We ran rev-vdW-DF2 on adsorbed CF$_{3}$CHCHC(CF$_{3}$)O → adsorbed CF$_{3}$CCHC(CF$_{3}$)O + adsorbed H on θ-CuAl$_{2}$(101) with Al/Cu termination (remark: this method missed its lab check; the surface itself rearranges) and found that its E$_{TS}$ − E$_{IS}$, with the adsorbed reactant as initial state is 1.32 eV. We ran r2SCAN+rVV10 on rescaled r2SCAN geometries on interstitial He (He$_{\mathrm{i}}$) diffusion in orthorhombic Ni$_{2}$Si [Pnma] (remark: not checked against measurements; an unconverged hop may be higher) and found that its migration barrier for 3D diffusion without ZPE correction is 0.67 eV and its E$_{m}$ for 3D diffusion (incl. r2SCAN ZPE) is 0.62 eV.